First-principles data

formula	symmetry	case	method	remark	result
monoclinic ZrO2	-	Mg–F complex (Mg_Zr–F_i)	HSE06	Mg_Zr–F_i(-1) can rearrange into a lower defect; Mg_Zr–F_i can rearrange into a lower defect	transition level ε(1-/3-) measured from the VBM 2.14 eV; transition level ε(1-/3-) measured down from the CBM 3.07 eV
sinoite (Si2N2O)	-	C–C complex (C_N–C_N)	PBE0	-	Eb (C_N^{•} + C_N^{•} ⇌ (C_N-C_N)^{••}, positive = bound) 0.96 eV; Eb (C_N^{×} + C_N^{×} ⇌ (C_N-C_N)^{×}, positive = bound) -0.02 eV; Eb (C_N′ + C_N^{×} ⇌ (C_N-C_N)′, positive = bound) 0.17 eV; Eb (C_N′ + C_N′ ⇌ (C_N-C_N)′′, positive = bound) -0.83 eV
Y0.25In0.75TaO4	P2/c	random alloy	r²SCAN	-	heat of mixing 11.0 meV/atom; ΔH_mix/[x(1 − x)] 0.350 eV per shared site; crystallographic density Dx 7.97 g/cm³; excess volume over the linear Vegard interpolation between end members 1.0 %
Cu2CdGeSe2S2	Fmm2	Ni on Cu's site	HSE06	-	transition level ε(1+/0) measured from the VBM 0.51 eV; donor ionization energy (1+/0) 0.71 eV
MnNbF6	P-1, No. 2	(110) slab, top layer F, then 2 F	r2SCAN+U	-	surface energy per unit area 0.25 J/m²
wurtzite AlN	P63mc, No. 186	Au dopant on an Al site	r2SCAN with HSE06 band edges	-	transition level ε(1-/2-) measured from the VBM 2.99 eV; transition level ε(1-/2-) measured down from the CBM 2.61 eV
NdPS	Pnma, No. 62	N dopant on a S site, Wyckoff 4c, x = 0.01, y = 0.25, z = 0.32, in the chemical potential limit that most favors the defect	r2SCAN with HSE06 band edges	further charges may be stable	defect formation energy with EF halfway between the VBM and CBM 2.52 eV
Rb2Li14Pb3O14	Immm, No. 71	antisite Rb on the Li sublattice, Wyck. 16o, x/a = 0.23, y/b = 0.34, z/c = 0.13	r2SCAN with HSE06 band edges	-	photoluminescence linewidth at room temperature for recombination of a conduction-band electron with the defect in charge state +1 0.64 eV
YSbSe3	P21/m, No. 11	N dopant on a Se site, 2e site, x = 0.1, y = 0.25, z = 0.66, in the growth limit that most favours the defect	r2SCAN+rVV10 with HSE06 band edges	-	formation energy in the 0 charge state with the Fermi level at the valence band maximum 2.65 eV; formation energy in the -1 charge state with the Fermi level at the valence band maximum 2.68 eV
Ruddlesden–Popper Sr3Ti2O7	-	(101) slab, top layer half a plane of Sr, then O, Sr and O	r²SCAN	-	outward displacement of the outermost Sr atoms relative to the slab centre -0.27 angstrom
Mg3Sb2	P-3m1, No. 164	N dopant on a Sb site, in the growth environment that most promotes this defect	r2SCAN+rVV10 with HSE06 band edges	-	formation energy in the 0 charge state with the Fermi level at the valence band maximum 1.61 eV
Cu2Al2TeS3	C2, No. 5	H interstitial	r2SCAN with HSE06 band edges	-	transition level ε(1+/0) measured from the VBM 0.86 eV; donor ionization energy (1+/0) 1.52 eV; acceptor ionization energy (0/1-) 1.21 eV; transition level ε(0/1-) measured down from the CBM 1.17 eV
epsilon-In2S3	-	Mn dopant on an In site	HSE06	-	transition level ε(1+/0) measured from the VBM 0.45 eV; donor ionization energy (1+/0) 0.94 eV; acceptor ionization energy (0/1-) 0.69 eV; transition level ε(0/1-) measured down from the CBM 0.71 eV
GaAl3P4	P-43m, No. 215	(210) slab, top layer half a plane of GaAl, then 2 P	r²SCAN	-	energy of occupied surface states above the valence band maximum 0.23 eV; bulk CBM minus lowest unoccupied surface-state energy 0.29 eV; tensile surface stress τ averaged over in-plane directions 1.6 N/m
Gd2Si0.625Ge0.375O5	P21/c, No. 14	randomly substituted solid solution	r²SCAN	-	site-averaged size of the atomic-sphere spin moment on gadolinium 6.86 μ_B
Sr6SnO8	Fm-3m	interstitial Sn	r2SCAN with HSE06 band edges	further charges may be stable	transition level ε(4+/3+) measured from the VBM 1.61 eV; transition level ε(4+/3+) measured down from the CBM 2.36 eV; transition level ε(3+/2+) measured from the VBM 1.66 eV; transition level ε(3+/2+) measured down from the CBM 2.31 eV; transition level ε(2+/0) measured from the VBM 3.51 eV; transition level ε(2+/0) measured down from the CBM 0.46 eV